r²SCAN+rVV10 gives one CO2 molecule in amorphous GeS2 (at one cell's lowest site, centred 3.4 Å from the nearest atom of the undisturbed glass, closest contact O to S 3.19 Å, at rest) (remark: a learned potential made the glass) a harmonic wavenumber of the guest with the glass held still (7th highest mode) of 50 cm-1 and a harmonic wavenumber of the guest with the glass held still (8th highest mode) of 50 cm-1.

r²SCAN+rVV10 predicts that one NH3 molecule in amorphous GeO2 (at one cell's bottleneck, in a ring of 11 Ge and 11 O atoms, centred 1.67 Å from the nearest atom of the undisturbed glass, closest contact H to O 2.16 Å, at the transition state) (remark: a learned potential made the glass; a lower path may be missing) has a harmonic wavenumber of the guest with the glass held still (7th highest mode) of 440 cm-1, a harmonic wavenumber of the guest with the glass held still (8th highest mode) of 400 cm-1, a harmonic wavenumber of the guest with the glass held still (9th highest mode) of 260 cm-1, a harmonic wavenumber of the guest with the glass held still (10th highest mode) of 180 cm-1 and a harmonic wavenumber of the guest with the glass held still (11th highest mode) of 160 cm-1.

r²SCAN+rVV10 gives one He atom in amorphous SiOₓ with x = 1.5 (modelled as Si44O66) (at one cell's lowest site, centred 3.04 Å from the nearest atom of the undisturbed glass, closest contact He to O 3.04 Å, at rest) (remark: the glass is a bond-switching model) a harmonic wavenumber of the guest with the glass held still (highest mode) of 110 cm-1 and a harmonic wavenumber of the guest with the glass held still (2nd highest mode) of 80 cm-1.

r²SCAN+rVV10 gives one NO molecule in glassy TiSi2O6 (at one cell's bottleneck, in a ring of 3 Ti, 4 Si and 7 O atoms, centred 2.12 Å from the nearest atom of the undisturbed glass, closest contact O to O 2.47 Å, at the transition state) (remark: a learned potential made the glass; the search can miss sites where the gas takes an electron or reacts; the top is approximate, as no saddle converged) a harmonic wavenumber of the guest with the glass held still (highest mode) of 1970 cm-1, a harmonic wavenumber of the guest with the glass held still (2nd highest mode) of 290 cm-1, a harmonic wavenumber of the guest with the glass held still (3rd highest mode) of 230 cm-1, a harmonic wavenumber of the guest with the glass held still (4th highest mode) of 210 cm-1 and a harmonic wavenumber of the guest with the glass held still (5th highest mode) of 130 cm-1.

r²SCAN+rVV10 gives one H2O molecule in a-SiOₓ (x = 1.75, Si40O70 model) (at one cell's bottleneck, in a ring of 10 Si and 9 O atoms, centred 2.03 Å from the nearest atom of the undisturbed glass, closest contact H to O 1.68 Å, at the transition state) (remark: the glass is a bond-switching model) a harmonic wavenumber of the guest with the glass held still (7th highest mode) of 260 cm-1 and a harmonic wavenumber of the guest with the glass held still (8th highest mode) of 190 cm-1.

r²SCAN+rVV10 predicts that one H2O molecule in glassy Na2Si2O5 (at one cell's bottleneck, in a ring of 4 Na, 2 Si and 6 O atoms, centred 0.4 Å from the nearest atom of the undisturbed glass, closest contact H to O 1.60 Å, at the transition state) (remark: a learned potential made the glass; bonds of the glass change; for the intact gas, which may also react with the glass; a lower path may be missing) has a harmonic wavenumber of the guest with the glass held still (7th highest mode) of 390 cm-1 and a harmonic wavenumber of the guest with the glass held still (8th highest mode) of 270 cm-1.

r²SCAN+rVV10 predicts that one NH3 molecule in amorphous hydrogenated silicon-rich nitride (SiN:H) with 13 atomic percent hydrogen (simulation cell Si52N56H16) (at one cell's lowest site, centred 1.14 Å from the nearest atom of the undisturbed glass, closest contact H to N 1.72 Å, at rest) (remark: the glass is a bond-switching model; bonds of the glass change; for the intact gas, which may also react with the glass) has a harmonic wavenumber of the guest with the glass held still (7th highest mode) of 990 cm-1, a harmonic wavenumber of the guest with the glass held still (8th highest mode) of 880 cm-1, a harmonic wavenumber of the guest with the glass held still (9th highest mode) of 670 cm-1, a harmonic wavenumber of the guest with the glass held still (10th highest mode) of 360 cm-1, a harmonic wavenumber of the guest with the glass held still (11th highest mode) of 280 cm-1 and a harmonic wavenumber of the guest with the glass held still (12th highest mode) of 200 cm-1.

r²SCAN+rVV10 predicts that one Ne atom in glassy Zr2Al2O7 (at one cell's bottleneck, in a ring of 3 Al, 2 Zr and 5 O atoms, centred 1.2 Å from the nearest atom of the undisturbed glass, closest contact Ne to O 2.11 Å, at the transition state) (remark: a learned potential made the glass; bonds of the glass change; counted from a lower form of the glass) has a harmonic wavenumber of the guest with the glass held still (highest mode) of 480 cm-1 and a harmonic wavenumber of the guest with the glass held still (2nd highest mode) of 300 cm-1.

r²SCAN+rVV10 predicts that one triplet O2 molecule in glassy GeSe2 (at one cell's lowest site, centred 3.42 Å from the nearest atom of the undisturbed glass, closest contact O to Se 3.30 Å, at rest) (remark: a learned potential made the glass; the search can miss sites where the gas takes an electron or reacts) has a harmonic wavenumber of the guest with the glass held still (highest mode) of 1600 cm-1, a harmonic wavenumber of the guest with the glass held still (2nd highest mode) of 80 cm-1, a harmonic wavenumber of the guest with the glass held still (3rd highest mode) of 70 cm-1, a harmonic wavenumber of the guest with the glass held still (4th highest mode) of 60 cm-1, a harmonic wavenumber of the guest with the glass held still (5th highest mode) of 50 cm-1 and a harmonic wavenumber of the guest with the glass held still (6th highest mode) of 30 cm-1.

r²SCAN+rVV10 predicts that one triplet O2 molecule in glassy Al3O3N (at one cell's bottleneck, centred 1.08 Å from the nearest atom of the undisturbed glass, closest contact O to Al 2.01 Å, at the transition state) (remark: a learned potential made the glass; bonds of the glass change; the search can miss sites where the gas takes an electron or reacts; for the intact gas, which may also react with the glass; the gas is partly an ion, which semilocal DFT favours; some of the gas's spin passes to the glass; the barrier is only a lower bound for its path) has a harmonic wavenumber of the guest with the glass held still (highest mode) of 1100 cm-1, a harmonic wavenumber of the guest with the glass held still (2nd highest mode) of 400 cm-1, a harmonic wavenumber of the guest with the glass held still (3rd highest mode) of 360 cm-1, a harmonic wavenumber of the guest with the glass held still (4th highest mode) of 310 cm-1 and a harmonic wavenumber of the guest with the glass held still (5th highest mode) of 270 cm-1.

r²SCAN+rVV10 gives one H2O molecule in glassy In2O3 (at one cell's lowest site, centred 2.3 Å from the nearest atom of the undisturbed glass, closest contact H to O 1.50 Å, at rest) (remark: a learned potential made the glass; for the intact gas, which may also react with the glass; the energy may include a settling of the glass) a harmonic wavenumber of the guest with the glass held still (7th highest mode) of 480 cm-1, a harmonic wavenumber of the guest with the glass held still (8th highest mode) of 290 cm-1 and a harmonic wavenumber of the guest with the glass held still (9th highest mode) of 220 cm-1.

r²SCAN+rVV10 predicts that one NO molecule in porous organosilicate glass (SiCOH) with two methyl groups to three Si (modelled as Si27C18O45H54) (at one cell's lowest site, centred 3.07 Å from the nearest atom of the undisturbed glass, closest contact O to H 2.78 Å, at rest) (remark: the glass is a bond-switching model; the search can miss sites where the gas takes an electron or reacts) has a harmonic wavenumber of the guest with the glass held still (highest mode) of 2000 cm-1, a harmonic wavenumber of the guest with the glass held still (2nd highest mode) of 80 cm-1, a harmonic wavenumber of the guest with the glass held still (3rd highest mode) of 70 cm-1, a harmonic wavenumber of the guest with the glass held still (4th highest mode) of 50 cm-1 and a harmonic wavenumber of the guest with the glass held still (5th highest mode) of 40 cm-1.